crystal & space group & functional & bulk over shear modulus & longitudinal sound speed [km/s] & transverse sound speed [km/s] & mean sound speed [km/s] & Debye temperature [K] & minimum lattice thermal conductivity [W/(m K)] \\
\hline
(C$_6$H$_6$O$_2$)(C$_{10}$H$_2$N$_4$) & P-1 & r2SCAN+rVV10 & 3.27 & 3.61 & 1.68 & 1.89 & 256 & 0.80 \\